{"compound": "amorphous In-Zn oxide (In:Zn = 1:2)", "system": "In atom (neighbours O at 2.08, 2.10, 2.12, 2.14 and 2.35 Å; nearest metal Zn at 3.00 Å; 2.36 Å from the defect) at an O vacancy (charge +2; the missing O was bonded to 2 In and 2 Zn; nearest metals In at 2.4 Å, Zn at 2.5 Å, Zn at 2.7 Å, In at 2.8 Å and Zn at 2.9 Å)", "method": "r2SCAN ΔSCF", "remark": "not checked against measurements; a learned potential made the glass; includes a lasting rearrangement of the glass; without the cell's charged background, about 0.2 eV higher per unit of positive charge", "In 3d BE shift vs. mean In BE of the defect-free film [eV]": 0.47}
{"compound": "amorphous In-Zn mixed oxide with a molar In-to-Zn ratio of 5:1", "system": "In atom (with a share of the trapped electrons; neighbours O at 2.07, 2.26 and 2.28 Å; nearest metal In at 2.93 Å; 2.61 Å from the defect) at interstitial H (charge -1; as a hydroxyl; nearest metals In at 2.6 Å, In at 2.6 Å, In at 2.7 Å, Zn at 2.9 Å and In at 2.9 Å)", "method": "LAK ΔSCF on r2SCAN geometries", "remark": "not checked against measurements; a learned potential made the glass; it may ionize in a larger cell; metals trap two of the electrons, and in HSE06 such forms are almost never as stable as charge +1; includes a lasting rearrangement of the glass; without the cell's charged background, about 0.2 eV higher per unit of positive charge", "In 3d BE shift vs. mean In BE of the defect-free film [eV]": -0.13}
{"compound": "amorphous In-Ga-Zn oxide (In:Ga:Zn = 1:1:4)", "system": "In atom (with a share of the trapped electrons; neighbours O at 2.04, 2.10 and 2.30 Å; nearest metal Zn at 2.73 Å; 1.82 Å from the defect) at an O vacancy holding one H (charge -1; as H on metal; the missing O was bonded to 1 In and 2 Zn; nearest metals Zn at 1.6 Å, Zn at 1.8 Å, In at 1.8 Å, In at 2.8 Å and Zn at 2.8 Å)", "method": "r2SCAN ΔSCF", "remark": "not checked against measurements; a learned potential made the glass; metals trap two of the electrons, and in HSE06 such forms are almost never as stable as charge +1; without the cell's charged background, about 0.2 eV higher per unit of positive charge", "In 3d BE shift vs. mean In BE of the defect-free film [eV]": -0.26}
{"compound": "In-Ga-Zn oxide (amorphous, 4:1:1 metal atomic ratio)", "system": "In atom (with a share of the trapped electrons; neighbours O at 2.07, 2.22, 2.26 and 2.28 Å; nearest metal In at 2.83 Å; 1.9 Å from the defect) at an O vacancy holding one H (charge -1; as H on metal; the missing O was bonded to 3 In and 1 Zn; nearest metals In at 1.9 Å, Zn at 2.2 Å, In at 2.3 Å, In at 2.5 Å and Ga at 3.2 Å)", "method": "HSE06 ΔSCF on r2SCAN geometries", "remark": "not checked against measurements; a learned potential made the glass; it may ionize in a larger cell; metals trap two of the electrons, and in HSE06 such forms are almost never as stable as charge +1; without the cell's charged background, about 0.2 eV higher per unit of positive charge", "In 3d BE shift vs. mean In BE of the defect-free film [eV]": -0.83}
{"compound": "amorphous In-Zn mixed oxide with a molar In-to-Zn ratio of 2:1", "system": "In atom (with a share of the trapped electrons; neighbours O at 2.12, 2.16, 2.24 and 2.26 Å; nearest metal In at 2.92 Å; 2.81 Å from the defect) at interstitial H (charge -1; as a hydroxyl; nearest metals Zn at 2.5 Å, Zn at 2.6 Å, Zn at 2.6 Å, In at 2.7 Å and In at 2.8 Å)", "method": "HSE06 ΔSCF on r2SCAN geometries", "remark": "not checked against measurements; a learned potential made the glass; it may ionize in a larger cell; metals trap two of the electrons, and in HSE06 such forms are almost never as stable as charge +1; without the cell's charged background, about 0.2 eV higher per unit of positive charge", "In 3d BE shift vs. mean In BE of the defect-free film [eV]": -0.29}
{"compound": "In-Ga-Zn oxide (amorphous, 10:1:1 metal atomic ratio)", "system": "In atom (with a share of the trapped electrons; neighbours O at 2.12, 2.12, 2.23 and 2.23 Å; nearest metal In at 2.88 Å; 3.61 Å from the defect) at an O vacancy (charge 0; the missing O was bonded to 3 In; nearest metals In at 2.1 Å, In at 2.2 Å, In at 2.8 Å, In at 3.6 Å and In at 3.6 Å)", "method": "HSE06 ΔSCF on r2SCAN geometries", "remark": "not checked against measurements; a learned potential made the glass; it may ionize in a larger cell; includes a lasting rearrangement of the glass", "In 3d BE shift vs. mean In BE of the defect-free film [eV]": -0.25}
{"compound": "amorphous In-Ga-Zn oxide (In:Ga:Zn = 3:1:1)", "system": "metal with a share of the trapped electrons at an O vacancy (charge 0)", "method": "r2SCAN ΔSCF", "remark": "not checked against measurements; a learned potential made the glass; some sites may ionize in a larger cell; some sites aren't minima in HSE06; some sites include a lasting rearrangement of the glass", "mean In 3d core-level binding-energy shift over 39 In sites (relative to the In mean in the defect-free film) [eV]": -0.24, "ΔEB(In 3d) relative to the In average in the defect-free film (minimum of 39 In sites) [eV]": -0.79, "In 3d core-level shift (CLS) from the mean In 3d BE of the defect-free film, maximum across the 39 sites that are In [eV]": 0.19, "1σ spread of the In 3d core-level binding-energy shift over 39 sites where that atom is In [eV]": 0.24, "average In 3d binding energy shift of the 6 In atoms coordinated by 3 O, with respect to the In average in the defect-free film [eV]": -0.13, "average In 3d binding energy shift of the 24 In atoms coordinated by 4 O, with respect to the In average in the defect-free film [eV]": -0.25}
{"compound": "In-Ga-Zn oxide (amorphous, 2:1:3 metal atomic ratio)", "system": "In atom (with a share of the trapped electrons; neighbours O at 2.05, 2.18, 2.50 and 2.50 Å; nearest metal In at 2.72 Å; 1.36 Å from the defect) at an O vacancy holding one H (charge -1; as H on metal; the missing O was bonded to 2 In and 2 Zn; nearest metals In at 1.4 Å, In at 2.3 Å, Zn at 2.4 Å, Zn at 3.1 Å and Zn at 3.1 Å)", "method": "LAK ΔSCF on r2SCAN geometries", "remark": "not checked against measurements; a learned potential made the glass; it may ionize in a larger cell; metals trap two of the electrons, and in HSE06 such forms are almost never as stable as charge +1; without the cell's charged background, about 0.2 eV higher per unit of positive charge", "In 3d BE shift vs. mean In BE of the defect-free film [eV]": -0.58}
{"compound": "amorphous In-Ga mixed oxide with a molar In-to-Ga ratio of 1:2", "system": "In atom (neighbours O at 2.07, 2.08, 2.11, 2.12 and 2.26 Å; nearest metal Ga at 3.02 Å; 2.19 Å from the defect) at an O vacancy (charge +2; the missing O was bonded to 2 In and 1 Ga; nearest metals Ga at 2.1 Å, In at 2.2 Å, In at 2.4 Å, Ga at 2.9 Å and Ga at 3.4 Å)", "method": "r2SCAN ΔSCF", "remark": "not checked against measurements; a learned potential made the glass; without the cell's charged background, about 0.2 eV higher per unit of positive charge", "In 3d BE shift vs. mean In BE of the defect-free film [eV]": -0.05}
{"compound": "zinc-blende indium phosphide", "system": "Na_In center, charge -2, atom: In with 4 P at 2.50 to 2.58 Å, 4.2 Å from the defect", "method": "HSE06 ΔSCF on r2SCAN geometries", "remark": "such values missed their lab check, which had only other elements; one k-point can split like atoms by about 0.3 eV", "ΔBE(In 3d) vs. defect-free bulk [eV]": -0.59}
{"compound": "amorphous In-Ga mixed oxide with a molar In-to-Ga ratio of 1:1", "system": "In atom (neighbours O at 2.05, 2.08, 2.16, 2.26 and 2.35 Å; nearest metal In at 3.18 Å; 2.38 Å from the defect) at an O vacancy (charge +2; the missing O was bonded to 2 In and 1 Ga; nearest metals In at 2.3 Å, In at 2.4 Å, Ga at 3.3 Å, In at 3.4 Å and In at 3.6 Å)", "method": "r2SCAN ΔSCF", "remark": "not checked against measurements; a learned potential made the glass; without the cell's charged background, about 0.2 eV higher per unit of positive charge", "In 3d BE shift vs. mean In BE of the defect-free film [eV]": 0.70}
{"compound": "amorphous In-Ga mixed oxide with a molar In-to-Ga ratio of 1:5", "system": "In atom (neighbours O at 2.08, 2.12, 2.13, 2.17, 2.23 and 2.35 Å; nearest metal Ga at 2.90 Å; 2.51 Å from the defect) at interstitial H (charge +1; as a hydroxyl; nearest metals Ga at 2.4 Å, Ga at 2.5 Å, In at 2.5 Å, Ga at 2.7 Å and Ga at 3.3 Å)", "method": "r2SCAN ΔSCF", "remark": "not checked against measurements; a learned potential made the glass; without the cell's charged background, about 0.2 eV higher per unit of positive charge", "In 3d BE shift vs. mean In BE of the defect-free film [eV]": 0.01}
{"compound": "Al2O3 on arsenic-terminated (001) In0.5Ga0.5As", "system": "In atom (bonded to 1 H at 2.11 Å and 3 As at 2.56 to 2.58 Å; bonded to the added H; 8.0 Å into the In0.5Ga0.5As from the interface) at interstitial H (charge +1; 9.0 Å into the In0.5Ga0.5As from the interface) in a stack", "method": "PBEsol ΔSCF on HSE06 geometries", "remark": "atoms' shifts narrowly missed their lab check; one small model of the interface; the alloy is an ordered stand-in", "In 3d CLS vs. the mean BE in the defect-free In0.5Ga0.5As interior [eV]": 0.62, "initial-state contribution to the In 3d core-level shift relative to the mean line position inside defect-free In0.5Ga0.5As [eV]": 0.62, "contribution of final-state effects to the indium 3d XPS peak shift from the mean position inside the In0.5Ga0.5As without the defect [eV]": 0.00}
{"compound": "amorphous In2O3", "system": "In atom (neighbours O at 2.14, 2.15, 2.16, 2.18 and 2.34 Å; H at 1.96 Å; nearest metal In at 3.25 Å; 1.96 Å from the defect) at an O vacancy holding two H (charge +2; as one H on metal and a hydroxyl; the missing O was bonded to 4 In; nearest metals In at 2.1 Å, In at 2.1 Å, In at 2.4 Å, In at 2.6 Å and In at 3.5 Å)", "method": "LAK ΔSCF on r2SCAN geometries", "remark": "not checked against measurements; a learned potential made the glass; without the cell's charged background, about 0.2 eV higher per unit of positive charge", "In 3d BE shift vs. mean In BE of the defect-free film [eV]": 0.32}
{"compound": "amorphous In-Ga-Zn oxide (In:Ga:Zn = 5:1:6)", "system": "In atom (with a share of the trapped electrons; neighbours O at 2.10, 2.42, 2.48, 2.49 and 2.56 Å; nearest metal Zn at 2.52 Å; 2.66 Å from the defect) at interstitial H (charge -1; as a hydroxyl; nearest metals Zn at 2.3 Å, Zn at 2.6 Å, In at 2.7 Å, In at 2.9 Å and In at 2.9 Å)", "method": "LAK ΔSCF on r2SCAN geometries", "remark": "not checked against measurements; a learned potential made the glass; it may ionize in a larger cell; metals trap two of the electrons, and in HSE06 such forms are almost never as stable as charge +1; includes a lasting rearrangement of the glass; without the cell's charged background, about 0.2 eV higher per unit of positive charge", "In 3d BE shift vs. mean In BE of the defect-free film [eV]": -0.17}
{"compound": "In-Ga-Zn oxide (amorphous, 2:1:2 metal atomic ratio)", "system": "In atom (neighbours O at 2.10, 2.10, 2.15, 2.27, 2.34 and 2.34 Å; nearest metal Zn at 2.89 Å; 3.76 Å from the defect) at interstitial H (charge +1; as a hydroxyl; nearest metals Zn at 2.5 Å, Ga at 2.5 Å, Zn at 2.5 Å, In at 2.7 Å and In at 2.7 Å)", "method": "LAK ΔSCF on r2SCAN geometries", "remark": "not checked against measurements; a learned potential made the glass; includes a lasting rearrangement of the glass; without the cell's charged background, about 0.2 eV higher per unit of positive charge", "In 3d BE shift vs. mean In BE of the defect-free film [eV]": -0.10}